We ran B2GP-PLYP-D3(BJ)//ωB97X-D3(BJ) on the symmetric cleavage of gas-phase CH$_2$ClCH$_2$Cl to give CH$_2$Cl + CH$_2$Cl (parent molecule: 1,2-dichloroethane) (remark: not checked against measurements) and found that its bond dissociation energy (BDE) at 0 K is 3.61 eV. We ran ωB97M-V//ωB97X-D3(BJ) on dissociative electron ionisation of an isolated Co(CO)$_2$(NO)(OH$_2$) molecule into Co(CO)(NO)(OH$_2$)⁺, neutral CO and 2 outgoing electrons (remark: not checked against measurements; far from the other functionals; spin-contaminated) and found that its thermochemical threshold at 0 K is 7.58 eV. We ran PBEsol ΔSCF on r²SCAN geometries on a substitutional phosphorus impurity at the hafnium site (P$_{Hf}$) in monoclinic HfO$_2$ (charge +1, atom: O with 1 P at 1.54 Å and 2 Hf at 2.59 to 2.71 Å, 1.5 Å from the defect) (remark: such values missed their lab check) and found that its O 1s binding energy shift with respect to the corresponding site in the pristine bulk is 1.17 eV and its ΔE$_B$(O 1s) relative to the perfect-crystal O site average is 1.41 eV. We ran transition-state theory on r²SCAN+rVV10 on the reaction SiH4(g) → SiH3* + H* (dissociative adsorption) at neighbouring atoms of two dimers in one row (bare Ge and bare Ge) on unpassivated, adsorbate-free Si(001) surface, 2×1 (periodic surface cell, 2.36 nm²) (remark: this method missed its lab check on barriers; a state with two lone dangling bonds may have a lower, spin-polarized form) and found that its log10 of the rate constant in s⁻¹ from the adsorbed state at 800 °C is 9.7.